At the HSE06 ΔSCF on r2SCAN+rVV10 geometries level, a surface Al atom (bonded to 3 O, and to Cl of the adsorbate; 0.1 Å below the adsorbate-free surface's top heavy atom) beside reacted BCl3 (split into BCl2 (on Al and O) and Cl (on Al)) on bare non-crystalline Al2O3 (0.90 nm⁻² coverage) (remark: its lab check passed, but had no case like this; one small patch, and a learned potential made the glass; its calibration, in a metal, may not carry over; other products may be lower) shows an Al 2p3/2 BE (vs. E_vac of the adsorbate-free surface, one-point calibration to experiment) of 80.65 eV.
At the RPBE ΔSCF on r2SCAN+rVV10 geometries level, a surface Al atom (bonded to 9 Al, and to Zr of the adsorbate; 0.1 Å above the adsorbate-free surface's top heavy atom; one of 2 alike) beside intact adsorbed Zr(NMe2)4 on adsorbate-free Al(111) (0.91 nm⁻² coverage) (remark: its lab check passed, but had no case like this) shows an Al 2p3/2 binding energy (referenced to the Fermi level, calibrated to one measured line) of 72.48 eV and an Al 2p3/2 binding energy shift relative to the substrate peak of -0.16 eV.
At the PBEsol ΔSCF on r2SCAN+rVV10 geometries level, a surface Al atom (bonded to 3 N, and to O of the adsorbate; level with the adsorbate-free surface's top heavy atom; Al-N 1.87 to 1.90 Å, Al-adsorbate O 1.88 Å; one of 3 alike) beside intact adsorbed W(CO)6 on clean (10-10)-oriented AlN surface (1.08 nm⁻² coverage) (remark: its lab check passed, but had no case like this; its calibration, in a metal, may not carry over; at best metastable, as a reacted form is lower; a bond of the surface opens) shows an Al 2p3/2 BE (vs. E_vac of the adsorbate-free surface, one-point calibration to experiment) of 78.74 eV.
According to r2SCAN ΔSCF on r2SCAN+rVV10 geometries, a surface Al atom (bonded to 6 Ru and 3 Al, and to Ni of the adsorbate; 0.1 Å below the adsorbate-free surface's top heavy atom; one of 2 alike) beside intact adsorbed NiCp2 on bare RuAl(110) (coverage 1.00 per nm²) (remark: its lab check passed, but had no case like this; partly dissociated, with a bond stretched by over 18%; its calibration, in a metal, may not carry over) has an Al 2p3/2 binding energy (referenced to the Fermi level, calibrated to one measured line) of 71.60 eV.
At the r2SCAN ΔSCF on r2SCAN+rVV10 geometries level, an Al atom (bonded to 3 Cl, and to F of the surface) of intact adsorbed AlCl3 on HfO2(-111) (monoclinic, fluorinated, F coverage 18.3 nm⁻²) (0.76 nm⁻² coverage) (remark: its lab check passed, but had no case like this; the surface is metastable, as it has a lower form; its calibration, in a metal, may not carry over; a bond of the surface opens) shows an Al 2p3/2 BE (vs. E_vac of the adsorbate-free surface, one-point calibration to experiment) of 82.16 eV.
According to PBEsol ΔSCF on r2SCAN+rVV10 geometries, an Al atom (in CH3Al; bonded to C, and to 4 W of the surface) of the adsorbed product of the step AlMe2* → AlMe* + Me* (earlier: AlMe3 monomer dissociates at its bond to Me) on adsorbate-free W(110) (0.88 nm⁻² coverage) (remark: its lab check passed, but had no case like this; its calibration, in a metal, may not carry over; the product may have lower forms) has an Al 2p3/2 binding energy (referenced to the Fermi level, calibrated to one measured line) of 71.98 eV.
According to PBEsol ΔSCF on r2SCAN+rVV10 geometries, an Al atom (bonded to O and 2 C, and to N of the surface) of intact adsorbed AlMe2(OiPr) on bare β-Si3N4(0001) (coverage 0.67 per nm²) (remark: its lab check passed, but had no case like this; the surface is metastable, as it has a lower form; its calibration, in a metal, may not carry over; at best metastable, as a reacted form is lower) has an Al 2p3/2 BE (vs. E_vac of the adsorbate-free surface, one-point calibration to experiment) of 80.68 eV.
At the HSE06 ΔSCF on r2SCAN+rVV10 geometries level, an Al atom (in C2H6Al; bonded to 2 C, and to 2 O of the surface) of the adsorbed product of the step O-H* + AlMe3 → O-AlMe2* + CH4 on hydroxylated wurtzite ZnO(10-10) slab with surface densities of 3.0 terminal OH, 3.0 bridging OH and 3.0 H2O per nm² (0.75 nm⁻² coverage) (remark: its lab check passed, but had no case like this; its calibration, in a metal, may not carry over; the product may have lower forms) shows an Al 2p3/2 BE (vs. E_vac of the adsorbate-free surface, one-point calibration to experiment) of 77.62 eV.